formula; space group; case; method; remark; result
MgWSe4; P2/c; -; r2SCAN; -; mean distance from the Se site to its first shell of neighbours 2.552 Å
Hf4BO3; Pm-3m; -; PBEsol; -; bulk modulus 217 GPa
Ag4SnSiS2Te4; Cm; +2.4% uniaxial strain along [010]; HSE06; -; volume 28.9 Å³ per atom
SrAuIn; Pnma; -; HSE06; -; density of states within about 0.4 eV of the Fermi level 0.387 states/eV per atom
YMn2SnSi; I4mm; -; PBEsol; not the ground state; magnetic moment 0.79 μB per atom
Sc2TiVO6; R3; -; r2SCAN+rVV10; not the ground state; magnetic moment 0.30 μB per atom
Ta2SnS4Se2; P3m1; +2.4% biaxial strain in the (0001) plane, other dimensions held; r2SCAN+D3(BJ); -; "mean distance to the nearest neighbour 2.578 Å; shortest distance from Se to its first shell of neighbours 2.684 Å; longest distance from Se to its first shell of neighbours 2.687 Å"
ZrNb3Se8; R-3m; on the lattice of ZrTi3Se8; rev-vdW-DF2; -; density of states within about 0.4 eV of the Fermi level 0.552 states/eV per atom
SrMg5; P6/mmm; -; r2SCAN; without LO-TO splitting; highest zone-center phonon 281 cm⁻¹
NaCNS; Pbcm; -; LDA; -; calculated band gap 3.75 eV
C5Cl3BrOS; P21/c; -; r2SCAN+D3(BJ); -; formation energy -0.19 eV per atom
RuIrNi2Al4; Pmm2; +0.75% biaxial strain in the (001) plane; PBEsol; doubtful: the k-mesh, or the interpolation on it, may be too coarse; density of states within about 0.2 eV of the Fermi level 0.438 states/eV per atom
Ga2B3N5; Cm; +0.75% biaxial strain in the (010) plane; PET-MAD-S 1.6 (machine-learned potential); -; volume 7.9 Å³ per atom
Ag2InGaGeO6; C2; -; mBEEF; -; median energy of the optical transitions 7.914 eV
NbNiPd; Pmmn; -; HSE06; -; density of states within about 0.4 eV of the Fermi level 0.474 states/eV per atom
Ti5VAlC3; R3m; -; PET-OMat-S (machine-learned potential); -; lowest optical phonon at the zone centre (negative if imaginary) 65.81 cm⁻¹
TaMo3; Fm-3m; -; PET-OMat-S (machine-learned potential); -; "longitudinal speed of sound in a polycrystal 5.520 km/s; transverse speed of sound in a polycrystal 2.834 km/s; elastic Debye temperature 372.7 K"
Ba8Cu3Ag3Zn2; P1; -; r2SCAN; -; "density 5.130 g/cm³; mean distance to the nearest neighbour 2.980 Å; lattice constant a 6.638 Å; lattice constant b 6.640 Å; lattice constant c 13.63 Å; mean distance from the Ag site to its first shell of neighbours 2.796 Å"
Sc2PbZrO6; R3; -; HSE06; -; "onset of strong absorption (10 per μm) 4.785 eV; reflectance at 589 nm 14.57 %; refractive index at 589 nm 2.235; extinction coefficient at 589 nm 0.000; refractive index at 193 nm 2.979; extinction coefficient at 193 nm 1.184"
TiNi4Al5; P4/mmm; -1% biaxial strain in the (001) plane; r2SCAN; -; strain normal to the (001) plane 1.052 %
Sr2AuO2I; R-3m; on the lattice of Ba2AuO2I; HSE03; -; calculated band gap 3.45 eV
Cs2Hg2Br2I3Cl; Pm; +0.8% uniaxial strain along [001]; SevenNet-0 (machine-learned potential); doubtful: it relaxed to a cell whose proportions differ from the given one's by over 8%; "energy relative to the unstrained cell 0.014 meV/atom; uniaxial stress, positive in tension 0.014 GPa"
α-Sr2VO4; I4/mmm; +1.5% biaxial strain in the (001) plane; mBEEF; -; magnetic moment 0.14 μB per atom
SnTeS4; P2/m; +4.5% shear strain between [100] and [010]; r2SCAN+D3(BJ); -; calculated band gap 0.88 eV
TaWSi3C5; P3m1; -; optB88-vdW; -; density of states within about 0.2 eV of the Fermi level 0.248 states/eV per atom
Rb2KCu3Bi2; R-3m; -; PBEsol; -; formation energy -0.04 eV per atom
In7NP6; R3m; -; r2SCAN; -; "lattice constant a 4.091 Å; lattice constant c 70.18 Å; density 4.915 g/cm³; mean distance to the nearest neighbour 2.469 Å"
C7H11NO5; P-1; -1% uniaxial strain along [010]; RS-DDH; -; calculated band gap 5.51 eV
Na2ZnTiTe4; I-4; -; PET-OMat-S (machine-learned potential); -; lowest optical phonon at the zone centre (negative if imaginary) 33.62 cm⁻¹
Ni6Pd2Sn3Sb; Pmm2; -0.5% uniaxial strain along [001]; SevenNet-l3i5 (machine-learned potential); -; "energy relative to the unstrained cell 0.146 meV/atom; uniaxial stress, positive in tension -0.567 GPa"
Ti3MoCo3Al; P-6m2; -; PET-OMat-S (machine-learned potential); -; lowest optical phonon at the zone centre (negative if imaginary) -54.33 cm⁻¹
Ir3Ni2GeSi4; Amm2; -; rMS-RPBEl; doubtful: it includes the strain energy of another functional's geometry; formation energy -0.28 eV per atom